formula	system	method	remark	trap level Et − Ev (+2/+1) [eV]	trap depth Ec − Et (+2/+1) [eV]
tetragonal perovskite BaTiO₃	Si substituting for O, 1b (0.5, 0.5, 0.04)	hybrid DFT (HSE06)	further charges may be stable; By its imaginary polar vibration the perfect crystal would distort at 0 K, and these numbers are for the undistorted form	3.31	0.04